Simulation summary

r²SCAN+rVV10 gives the reaction [C2H3O2]* + Ru(dmbd)(CO)3 → [C2H3O2]Ru(dmbd)(CO)2* + CO (Ru(dmbd)(CO)3 = tricarbonyl(2,3-dimethylbutadiene)ruthenium) at a full inhibitor layer of acetic acid (bound by AcOH + OH* → C2H3O2* + H2O; 3.4 per nm²), less one molecule per cell, on amorphous SiO2 surface with an OH density of 4.1 nm⁻² (in-plane cell area 1.45 nm²) (remark: an unconfirmed saddle; one patch of a glass that a learned potential made; the slab has a lower form) a Bader charge of the reacting O atom at the transition state of -1.24 e, a Bader charge of the reacting Ru atom at the transition state of 0.89 e and a Bader charge of the reacting C atom at the transition state of 1.08 e.